orthorhombic V2Rh3 (space group Immm) / DFT-PBEsol / length of lattice vector a 2.705 Å / b 3.575 Å / c 13.77 Å / ρ_calc 10.24 g/cm³ / average nearest-neighbor distance 2.577 Å / min. internuclear distance 2.554 Å
monoclinic Rh5Sn (space group C2/m) / DFT (r2SCAN) / length of lattice vector a 8.667 Å / b 3.907 Å / c 5.488 Å / ρ_calc 11.91 g/cm³ / average nearest-neighbor distance 2.680 Å / lattice angle β of the conventional cell 108.2 °